Simulation summary

PBEsol on HSE06 geometries predicts that interstitial N paired with Sc incorporated on the Al sublattice (N_i–Sc_Al) in AlN (aluminum nitride) (charge +2, spin 1/2, about Cs symmetry, nucleus: Al with 4 N at 1.85 to 1.95 Å, 4.49 Å from the atom with the most spin, mean of 2 alike) (remark: the isotropic part lacks core polarization) has a ²⁷Al Fermi contact coupling A_iso of 3.67 MHz and a ²⁷Al dipolar hyperfine coupling b (A∥ = a_iso + 2b) of 0.64 MHz.
PBEsol on HSE06 geometries gives Zr incorporated on the Al sublattice paired with Si incorporated on the Al sublattice (Zr_Al–Si_Al) in corundum (Al2O3) (charge +1, spin 1/2, about C1 symmetry, nucleus: Al with 6 O at 1.83 to 2.03 Å, 3.53 Å from the atom with the most spin) (remark: this charge is never the stable one; the isotropic part lacks core polarization) a ²⁷Al Fermi contact coupling A_iso of 36.8 MHz and a ²⁷Al dipolar hyperfine coupling b (A∥ = a_iso + 2b) of 1.39 MHz.